When the four-layer hexagonal inclusion on (111) in ZnTe (space group F-43m, no. 216) (for the pair of bounding faces) is calculated with HSE06 on r2SCAN geometries (remark: not checked against measurements), the fault energy is 36.5 mJ/m².
We ran DFT (r2SCAN) on the coherent twin boundary on (111) in Al3Sc (space group Pm-3m) (under 3% tensile strain along the plane's normal, counting the work against that constant stress) (remark: not checked against measurements) and found that its fault energy is 96.3 mJ/m².
We ran HSE06 on r2SCAN geometries on the intrinsic stacking fault on (111) in GaP (space group F-43m) (with 10×10²⁰ free electrons per cm³) (remark: not checked against measurements) and found that its fault energy is 32.7 mJ/m².
We ran DFT (r2SCAN) on the inversion domain boundary described by Holt's model, with (10-10) boundary plane, in GaN (space group P63mc, no. 186) (after in-plane rigid-body translation from the ideal configuration) (remark: not checked against measurements) and found that its fault energy is 3630 mJ/m².
We ran DFT (r2SCAN) on the I_2 stacking fault on (0001) in Ti (space group P63/mmc, no. 194) (remark: not checked against measurements) and found that its fault energy is 343 mJ/m² and its fault energy before relaxation is 349 mJ/m².
We ran LDA on r2SCAN geometries on the (111) coherent twin boundary in GaAs (space group F-43m, no. 216) (rotation twin) (remark: not checked against measurements) and found that its fault energy is 23.7 mJ/m².
We ran DFT (r2SCAN) on the (0001) 1SSF(3,1) in SiC (space group P63mc, no. 186) (4H polytype, Zhdanov notation read towards the Si face, free-electron concentration n = 2×10²⁰ cm⁻³) (remark: not checked against measurements) and found that its fault energy is -2.6 mJ/m².
We ran DFT (r2SCAN) on the coherent twin boundary on (111) in Ir3Ta (space group Pm-3m) (remark: not checked against measurements) and found that its fault energy is 0.3 mJ/m².
When the APB on (110) in BAs (space group F-43m, no. 216) (after lateral rigid-body translation from the ideal structure, 2% in-plane biaxial tensile strain) is calculated with LDA on r2SCAN geometries (remark: not checked against measurements), the fault energy is 264 mJ/m².
We ran LDA on r2SCAN geometries on the APB on (110) in ZnS (space group F-43m, no. 216) (laterally shifted from the ideal geometry, p = 2×10²⁰ cm⁻³) (remark: not checked against measurements) and found that its fault energy is 2304 mJ/m².
When the APB on (110) in AlSb (space group F-43m, no. 216) (after a lateral shift from the ideal structure, 2% in-plane biaxial compressive strain) is calculated with LDA on r2SCAN geometries (remark: not checked against measurements), the fault energy is 441 mJ/m².
We ran DFT (r2SCAN) on the three-layer (111) twin lamella in InAs (space group F-43m, no. 216) (for the pair of bounding faces) (remark: not checked against measurements) and found that its fault energy is 29.1 mJ/m² and its fault energy before relaxation is 29.7 mJ/m².
We ran PBEsol on r2SCAN geometries on the basal I2 SF, (0001) plane, in a random A3-type Ru0.917Ti0.083 alloy (local composition same as the bulk alloy (unsegregated)) (remark: the same calculation in r2SCAN missed its lab check) and found that its fault energy is 506 mJ/m².
We ran HSE06 on r2SCAN geometries on the shifted (110) antiphase boundary in ZnSe (space group F-43m, no. 216) (after in-plane rigid-body translation from the ideal configuration) (remark: not checked against measurements) and found that its fault energy is 427 mJ/m².
We ran DFT (r2SCAN) on the APB on (001) in Ni3Ga (space group Pm-3m, no. 221) (rigid-body shift (1/2)[110]) (remark: this method missed its lab check) and found that its fault energy is -14.6 mJ/m².
When the coherent twin boundary on (111) in Pt (space group Fm-3m) (under 3% compressive strain along the plane's normal, counting the work against that constant stress) is calculated with LDA on r2SCAN geometries (remark: not checked against measurements), the fault energy is 203 mJ/m².
When the APB on (111) in CuAu (space group P4/mmm, no. 123) (rigid-body shift (1/2)[10-1]) is calculated with RPBE on r2SCAN geometries (remark: the same calculation in r2SCAN missed its lab check), the fault energy is 68.3 mJ/m².
We ran PBEsol on r2SCAN geometries on the extrinsic SF on (0001) in Ge (space group P63/mmc, no. 194) (remark: not checked against measurements) and found that its fault energy is -114 mJ/m².
When the three-layer (111) twin lamella in Au (space group Fm-3m, no. 225) (for the pair of bounding faces) is calculated with LDA on r2SCAN geometries (remark: not checked against measurements), the fault energy is 29.6 mJ/m².
We ran r2SCAN with an RPA correction on the coherent twin boundary on (111) in Si (space group Fd-3m) (remark: not checked against measurements) and found that its fault energy is 25.7 mJ/m².
We ran DFT (r2SCAN) on the extrinsic SF on (111) in BN (space group F-43m, no. 216) (remark: not checked against measurements) and found that its fault energy is 189 mJ/m² and its fault energy before relaxation is 205 mJ/m².